Simulation summary

[PBEsol + Boltzmann transport with a constant relaxation time] tetragonal Al2CaGa2 [I4/mmm], r2SCAN-optimized geometry (remark: the same calculation in r2SCAN missed its lab check on Hall coefficients for a constant mean free path; the mean Hall coefficient's sign depends on the scattering that is assumed; so anisotropic that a polycrystal's value can lie far from the mean): ordinary low-field Hall coefficient R_H for B ∥ a at 295 K (negative for electrons) = 2.14 ×10⁻¹⁰ m³/C, R_H (ordinary, B → 0, B ∥ c, T = 295 K, negative if electron-like) = -1.43 ×10⁻¹⁰ m³/C, directional mean of the ordinary Hall coefficient for ω_cτ ≪ 1 at 295 K (R_H < 0 for electrons) = 0.949 ×10⁻¹⁰ m³/C